Computed values

Compound; Space group; System; Method; Remark; Result
CsLuCl₂Br₂; R3m; at 1 GPa; DFT-PBEsol; -; orientationally averaged effective hole mass (harmonic average) 1.841 m_e
Cs₂CdSnTeSe₃; Cm; -; DFT-r2SCAN; -; orientationally averaged effective hole mass (harmonic average) 0.660 m_e
ScInO3; P2/m; -; DFT-r2SCAN; doubtful; orientationally averaged effective hole mass (harmonic average) 2.506 m_e
NaLiZnO₂; P3m1; -3.6% uniaxial strain along [0001], other dimensions held; DFT-PBEsol; -; "orientationally averaged effective hole mass (harmonic average) 1.029 m_e; strain energy Es 6.252 meV atom⁻¹; uniaxial stress σ (positive in tension) -4.853 GPa"
ordered Mg₀.₄Zn₀.₆S₀.₈Te₀.₂; R3m; -; TASK; -; "orientationally averaged effective hole mass (harmonic average) 0.453 m_e; median of the energy distribution of optical transitions 7.810 eV"
Na₂Ba₂UO₂S₄; P1̄; -; DFT-r2SCAN; -; orientationally averaged effective hole mass (harmonic average) 1.864 m_e
ordered Ga₀.₈Al₀.₂Sb; Cm; -; DFT-r2SCAN; -; orientationally averaged effective hole mass (harmonic average) 0.077 m_e
Ba2Au2STeF2; P4mm; -; DFT-r2SCAN; -; orientationally averaged effective hole mass (harmonic average) 0.587 m_e
InB2N3; P63/m; at 2 GPa; vdW-DF2; -; orientationally averaged effective hole mass (harmonic average) 1.972 m_e
ordered ZnGe₀.₅Si₀.₅N₂; I4̄; -; LAK; doubtful; orientationally averaged effective hole mass (harmonic average) 1.355 m_e
ordered In₀.₅Al₁.₅NP; P3m1; -; LAK; -; orientationally averaged effective hole mass (harmonic average) 0.440 m_e
CaAgAuGeS₄; C2; -; DFT-PBEsol; -; orientationally averaged effective hole mass (harmonic average) 0.436 m_e
XeC₂O₄F₂; C2/m; at 6 GPa; r2SCAN+D3(BJ); doubtful; orientationally averaged effective hole mass (harmonic average) 2.644 m_e
Cs3NaSe4; Immm; on the lattice of Cs3NaTe4; DFT-PBEsol; -; orientationally averaged effective hole mass (harmonic average) 1.547 m_e
AuZrPO5; C2/c; on the lattice of AgZrPO5; DFT-r2SCAN; doubtful; orientationally averaged effective hole mass (harmonic average) 3.398 m_e
ferroelectric LiTaO3; R3c; +1% uniaxial strain along [1-100]; DFT-PBEsol; doubtful; orientationally averaged effective hole mass (harmonic average) 2.213 m_e